First-principles data

When Mn diffusion along the Σ7 (21-30)[0001] symmetric tilt grain boundary in hcp Ru is calculated with r2SCAN (remark: this method missed its lab check), the migration barrier of the pair of substitutional Mn and a vacancy on Ru sites (along [0001]) is 1.58 eV, the migration barrier of the pair of substitutional Mn and a vacancy on Ru sites (along [4-510]) is 2.28 eV and the migration barrier of the Mn interstitial or interstitialcy (along [0001]) is 1.18 eV.